Calculated properties

CaF2 (space group Fm-3m, #225), gold substitutional on calcium (Au_Ca); DD-RSH-CAM; distance between Au and its nearest neighbor F in the 0 charge state 2.16 Å; displacement of Au from the lattice site in charge state 0 0.00 Å; distance between Au and its nearest neighbor F in the -1 charge state 2.55 Å; displacement of Au from the lattice site in charge state -1 0.00 Å; distance between Au and its nearest neighbor F in the -3 charge state 2.84 Å; displacement of Au from the lattice site in charge state -3 1.10 Å